First-principles data

Q: What does r²SCAN+rVV10 give for orthorhombic Cs2HgSn3Se8 [#19]?
A: The mean Bader basin volume (Cs) is 40.7 Å³, the mean Bader basin volume (Hg) is 26.5 Å³, the mean Bader basin volume (Sn) is 20.7 Å³ and the mean Bader basin volume (Se) is 37.1 Å³.

Task: estimate the r²SCAN shifted to the HSE06 gap + spin-orbit coupling result for K3TaPoSe3 [R3m].
Answer: calculated onset above band gap 0.02 eV, onset of direct absorption at 10 per μm 2.71 eV, direct absorption at 589 nm 0.00 per μm and efficiency of an ideal solar cell 0.5 μm thick by direct absorption 17.6 %

Q: What does r²SCAN give for Ba4IrGa3 [Pmm2]?
A: The states at the Fermi level per eV per atom of its element (Ba 5d) is 0.71, the states at the Fermi level per eV per atom of its element (Ir 5d) is 0.47, the states at the Fermi level per eV per atom of its element (Ga 4s) is 0.024 and the states at the Fermi level per eV per atom of its element (Ga 4p) is 0.78.

Task: estimate the r²SCAN+U result for CoFe3V2(PO4)6 [P1].
Answer: nearest neighbours (P–O) 1.51 Å, nearest neighbours (Co–O) 1.87 Å, nearest neighbours (Fe–O) 1.90 Å and nearest neighbours (V–O) 2.03 Å